DFT results

TaC(100) [Fm-3m] deposited on MgO(100) [Fm-3m] was studied in r2SCAN+rVV10 with HSE06 band edges (remark: this method failed a lab check: a barrier's change between two metals on one substrate), where its E$_c$ − E$_F$ at the interface equals 3.02 eV and its E$_F$ − E$_v$ at the interface equals 3.67 eV.

Ta$_2$Nb$_{10}$SnC$_4$P$_7$ [P-6m2, No. 187] was studied in r²SCAN, where its G equals 112 GPa and its tensile modulus equals 284 GPa.

HfWC$_2$ [P6$_3$/mmc, No. 194] was studied in r²SCAN, where its G equals 224 GPa and its tensile modulus equals 546 GPa.

P6/mmm LaCu2(0001) on Fm-3m SrO(100), fit 2 was studied in r2SCAN+rVV10 (remark: this method failed a lab check: work of separation), where its W$_{sep}$ equals 1.05 J m-2.

Within r²SCAN, NbS (niobium monosulfide) [P-6m2, No. 187] is found to have a magnetic moment per atom of 0.0 μB/atom.

InAs0.4375P0.5625/In0.625Ga0.375P on InP(001) was studied in HSE06 + spin-orbit coupling, where its conduction-band offset (In$_{0.625}$Ga$_{0.375}$P minus InAs$_{0.4375}$P$_{0.5625}$) equals 0.306 eV, its valence-band offset (InAs$_{0.4375}$P$_{0.5625}$ minus In$_{0.625}$Ga$_{0.375}$P) equals 0.131 eV, its computed bandgap of InAs$_{0.4375}$P$_{0.5625}$ equals 0.896 eV and its computed bandgap of In$_{0.625}$Ga$_{0.375}$P equals 1.33 eV.

the InAs(100)–W interface was studied in r2SCAN with HSE06 band edges (remark: this method failed a lab check: a barrier's change between two contacts on one III–V crystal; this method failed a lab check: a barrier's change between two nitrides or other such compounds on Si or Ge), where its E$_c$ − E$_F$ at the interface equals -0.415 eV and its E$_F$ − E$_v$ at the interface equals 0.665 eV.

Within r2SCAN+rVV10, ZnSb$_2$O$_6$(100) [P4$_2$/mnm] with a ZrTe$_2$(0001) [P-3m1] overlayer (remark: this method failed a lab check: work of separation) is found to have a W$_{sep}$ of 0.320 J m-2.